First-principles data

According to RPBE//rev-vdW-DF2, the reaction Ru(CH2CHCHCH2)(PhEt)* → Ru(CH2CHCHCH)(PhEt)* + H* on Ru(0001) precovered with 7.5 H per nm² (1.59 nm² cell, PhEt: ethylbenzene) (remark: the barrier may be far too high, as the path may not begin at the reactant's lowest pose) has a barrier height from the adsorbed reactant to the transition state of 1.06 eV, an ETS relative to the gas-phase reactant of 0.82 eV and a change in apparent activation energy relative to the clean surface, both measured from the gas phase of 0.38 eV. According to r2SCAN+rVV10//rev-vdW-DF2, the loss of one H atom from adsorbed CHCHCHCH(C)O to the Mo(111) surface, leaving CHCCHCH(C)O* and H* (remark: the same calculation in rev-vdW-DF2 missed its lab check) has a barrier height from the adsorbed reactant to the transition state of 0.89 eV. According to RPBE//rev-vdW-DF2, dissociation of adsorbed Rh(cyclo[C(CH2)CHCHCHCH]) into Rh* and cyclo[C(CH2)CHCHCHCH]* on Rh(111) (remark: the saddle has no imaginary mode on a rigid slab) has a barrier height from the adsorbed reactant to the transition state of 0.47 eV. According to rev-vdW-DF2, the reaction Mo(CH3C(CH2)(CH3)N)* → Mo* + CH3C(CH2)(CH3)N* on Si-terminated hexagonal MoSi2(10-11) (remark: this method missed its lab check; the saddle has no imaginary mode on a rigid slab; the surface itself rearranges; the barrier may be too low, as DFT didn't follow the whole path; a much lower path may exist) has a barrier height from the adsorbed reactant to the transition state of 1.59 eV. According to rev-vdW-DF2, the loss of one H atom from adsorbed CH2COH to the Ir(111) surface, leaving CH2CO* and H* (remark: this method missed its lab check) has a barrier height from the adsorbed reactant to the transition state of 0.59 eV. At the rev-vdW-DF2 level, the reaction AlH(acac)* → AlH* + acac* on Al/Ni-terminated NiAl(110) (acac: acetylacetonate) (remark: this method missed its lab check) shows a barrier height from the adsorbed reactant to the transition state of 1.42 eV. According to r2SCAN+rVV10//rev-vdW-DF2, the reaction Rh(CH3C(O)CHC(CH2)O)(acac)2* → Rh(acac)2* + CH3C(O)CHC(CH2)O* on Si-terminated MnP-type RhSi(011) (axes b < a < c) (acac: acetylacetonate) (remark: the same calculation in rev-vdW-DF2 missed its lab check; the barrier may be too low, as DFT didn't follow the whole path; the saddle is mainly another motion than the bond's breaking) has a barrier height from the adsorbed reactant to the transition state of 1.30 eV. At the optB88-vdW//rev-vdW-DF2 level, the reaction H2* → 2 H* on Ni/Si-terminated NiSi(111) precovered with 5.2 H per nm² (in-plane cell area 1.16 nm²) (remark: the same calculation in rev-vdW-DF2 missed its lab check on clean surfaces' barriers; the layer rearranges into a higher form than its reference, and a lower one may exist; the search may have missed a lower arrangement of the layer) shows a barrier height from the adsorbed reactant to the transition state of 0.66 eV, an Ea of the reverse step, with the products adsorbed apart as the reference of 0.65 eV and an ETS relative to the gas-phase reactant of 0.64 eV. According to r2SCAN+rVV10//rev-vdW-DF2, breakdown of CCO already adsorbed on platinum (111) into CO* and adsorbed C (remark: the same calculation in rev-vdW-DF2 missed its lab check) has a barrier height from the adsorbed reactant to the transition state of 0.74 eV. According to rev-vdW-DF2, *CH3CCH3 → *CH3CCH2 + *H on the Co/Si-terminated CoSi(100) facet (remark: this method missed its lab check) has a barrier height from the adsorbed reactant to the transition state of 0.25 eV. At the r2SCAN+rVV10//rev-vdW-DF2 level, the reaction IrCl2* → IrCl* + Cl* on Al/Ir-terminated IrAl(110) (remark: the same calculation in rev-vdW-DF2 missed its lab check; only an estimate, as no saddle converged) shows a barrier height from the adsorbed reactant to the transition state of 0.45 eV. According to RPBE//rev-vdW-DF2, *CHNH → *CNH + *H on the Al/Co-terminated CoAl(110) facet has a barrier height from the adsorbed reactant to the transition state of 1.04 eV. According to rev-vdW-DF2, the cyclo[CH2CH2CH2CHCH](a) → cyclo[CH2CH2CHCHCH](a) + H(a) step on an Al3Ta(110) slab with Al termination (remark: this method missed its lab check) has a barrier height from the adsorbed reactant to the transition state of 1.09 eV and an ETS relative to the gas-phase reactant of 0.48 eV. At the RPBE//rev-vdW-DF2 level, the surface reaction NH2(a) → NH(a) + H(a) on the Si termination of TiSi(210) (unit cell axes b < c < a) shows a barrier height from the adsorbed reactant to the transition state of 1.05 eV. According to RPBE//rev-vdW-DF2, the reaction Ru(acac)2(CO)* → Ru(acac)2* + CO* on Al-terminated RuAl(100) (acac: acetylacetonate) (remark: the saddle has no imaginary mode on a rigid slab) has a barrier height from the adsorbed reactant to the transition state of 1.86 eV. At the r2SCAN+rVV10//rev-vdW-DF2 level, scission of surface-bound CHC into surface-bound CH and a carbon adatom on the Si termination of Mo5Si3(110) (remark: the same calculation in rev-vdW-DF2 missed its lab check; the barrier may be far too high, as the path may not begin at the reactant's lowest pose) shows a barrier height from the adsorbed reactant to the transition state of 1.78 eV.